First-principles data

| Compound | Method | Result |
|---|---|---|
| oxygen on a monolayer of Re on W(110) at -1.05% strain | PET-MAD (a learned potential) | adsorption energy E_ads of O at 1/4 monolayer -4.03 eV; differential O chemisorption energy (1/4 → 1/2 ML) -4.07 eV; energy of adsorption of additional oxygen from 1/2 up to 1 monolayer coverage -3.53 eV; perpendicular O vibrational frequency at 1/4 ML 494 cm^-1 |
| O/Ti(0001) after exposure to 1.5 L of O₂ at 350 K | kinetic Monte Carlo on BEEF-vdW (VASP) | θO 0.33 ML |
| oxygen on Re(0001) | r2SCAN (VASP, four layers) | adsorption energy E_ads of O at 1/4 monolayer -3.72 eV; differential O chemisorption energy (1/4 → 1/2 ML) -3.58 eV; energy of adsorption of additional oxygen from 1/2 up to 1 monolayer coverage -3.14 eV; work function shift at 1/4 ML coverage 0.11 eV; perpendicular O vibrational frequency at 1/4 ML 552 cm^-1 |
| Σ7(123) grain boundary in Mo with S in hole 1 and S for its roomy atom | PET-MAD (a learned potential) | GB segregation energy E_seg per defect -1.63 eV; grain boundary energy per unit area -1.07 J/m^2; grain boundary excess volume 1.72 Å |
| Tl hopping along Si⁰-Si³⁺-O at a Si(110)/SiO2 interface, model C (entry 9: Si-Si 2.34 Å, Si-O-Si 134°) with charge +1 | PET-MAD (a learned potential) | final-state energy relative to the initial state of the hop 1.95 eV; activation energy for migration 1.95 eV |
| oxygen on Zn(0001) at +9% strain | PET-MAD (a learned potential) | adsorption energy E_ads of O at 1/4 monolayer -3.40 eV; differential O chemisorption energy (1/4 → 1/2 ML) -3.20 eV; energy of adsorption of additional oxygen from 1/2 up to 1 monolayer coverage -1.03 eV; perpendicular O vibrational frequency at 1/4 ML 284 cm^-1 |
| substitutional Sb on Si site 2 (5 Ti and 2 Si neighbors) in the film of the amorphous Ti₀.₅₀Si₀.₅₀/Si contact (sample 4) | r2SCAN (VASP, relaxed, spin orbit: False) | segregation energy E_seg from the bulk -1.21 eV; electron barrier height shift 0.0319 eV; excess volume introduced by the dopant 9.84 Å3 |
| H₃C–SiH₃ bond insertion by SiH(NH₂) | CCSD(T) at the basis limit | energy barrier of the insertion reaction 109.31 kJ/mol; reaction energy E_rxn -147.56 kJ/mol; singlet–triplet gap of the inserting species 175.75 kJ/mol |
| As substituting for Si in atomic plane 3 of the interface between amorphous Ti₀.₆₂(Si,Ge)0.38 and Si₀.₅Ge₀.₅ (site 2, coordinated by 2 Ge and 2 Si, sample 1) | r2SCAN (VASP, unrelaxed) | segregation energy E_seg from the bulk -0.712 eV; electron barrier height shift -0.518 eV |
| selenium migrating along Si⁰-Si¹⁺-PH, where PH takes the place of the oxygen atom, at the interface between (111)-oriented silicon and SiO₂ (structure E, entry no. 21, 2.38 Å Si-Si bond, 127° Si-O-Si angle) | PET-MAD (a learned potential) | final-state energy relative to the initial state of the hop 0.465 eV; activation energy for migration 1.73 eV |
| Ge hopping along Si⁴⁺-NH(for O)-Si⁴⁺ in amorphous SiO2, model G (across 21: Si-O-Si 130°) | PET-MAD (a learned potential) | final-state energy relative to the initial state of the hop -0.474 eV; activation energy for migration 0.0709 eV |
| O/Ru(0001) at +2% strain | PET-MAD (a learned potential) | adsorption energy E_ads of O at 1/4 monolayer -3.82 eV; differential O chemisorption energy (1/4 → 1/2 ML) -3.46 eV; energy of adsorption of additional oxygen from 1/2 up to 1 monolayer coverage -2.55 eV; perpendicular O vibrational frequency at 1/4 ML 500 cm^-1 |